PET-OMAD-S (machine-learned potential) run on Ti4Fe3Re (Im-3m) finished: v_t (polycrystal) = 3.152 km/s, Debye temperature from elastic constants = 445.3 K
DFT (PBEsol) run on O3 S1 Zn4 (P-43m, No. 215) finished: v_t (polycrystal) = 2.672 km/s, Debye temperature from elastic constants = 376.8 K
PET-OMAD-S (machine-learned potential) run on Ba4 S3 Se1 (Pm-3m, No. 221) finished: v_t (polycrystal) = 2.259 km/s, Debye temperature from elastic constants = 233.9 K
DFT (PBEsol) run on Al2 B1 Ga1 N4 (I-4, No. 82) finished: v_t (polycrystal) = 5.853 km/s, Debye temperature from elastic constants = 916.5 K
PET-OMAD-S (machine-learned potential) run on B6 Sc1 Ti2 (R-3m, No. 166) finished: v_t (polycrystal) = 7.211 km/s, Debye temperature from elastic constants = 1136 K
PET-OMAD-S (machine-learned potential) run on B6 Ti2 Zr1 (R-3m, No. 166) finished: v_t (polycrystal) = 6.578 km/s, Debye temperature from elastic constants = 1031 K
DFT (PBEsol) run on cubic GaSb, +2.4% biaxial strain in the (001) plane finished: v_t (polycrystal) = 2.354 km/s, Debye temperature from elastic constants = 252.0 K; vs measured: unstrained GaSb (F-43m): transverse speed of sound = 2.52 km/s; unstrained GaSb (zincblende, F-43m): Debye temperature = 266.1 K (from elastic constants, referred to 0 K)
PET-OMAD-S (machine-learned potential) run on As3 Ba2 Bi1 Mg4 (Cm, No. 8) finished: v_t (polycrystal) = 2.429 km/s, Debye temperature from elastic constants = 263.0 K
DFT (PBEsol) run on Mg4 Se3 Te1 (Cm, No. 8) finished: v_t (polycrystal) = 1.974 km/s, Debye temperature from elastic constants = 218.4 K
DFT (PBEsol) run on CuAu-I GaAlAs2, -3.6% uniaxial strain along [001] finished: v_t (polycrystal) = 2.998 km/s, Debye temperature from elastic constants = 351.8 K
DFT-LDA run on Pb4 S3 Se1 (Pm-3m, No. 221) finished: v_t (polycrystal) = 2.032 km/s, Debye temperature from elastic constants = 228.7 K
PET-OMAD-S (machine-learned potential) run on La3 Sr1 (Pm-3m, No. 221) finished: v_t (polycrystal) = 1.149 km/s, Debye temperature from elastic constants = 114.9 K